## hydrogenated amorphous silicon carbonitride (SiCN:H) with 39% H (modelled as Si36N22C28H54), reaction Si-C + HF → Si-F + H-C of one molecule with one Si-C bond, at one 1.89 Å bond picked for a low product, with the attacked Si bonded to 1 H, 1 N and 2 C, and the leaving C to 1 H and 3 Si at angles of 90°, 110° and 146° to the bond, in the product
r2SCAN+rVV10 results
remark: the glass is a bond-switching model
Bader charge of the attacked Si: 2.96 e
Bader charge of the leaving C: -1.43 e
Bader charge of the molecule's F: -0.87 e
Bader charge of the transferred H: 0.00 e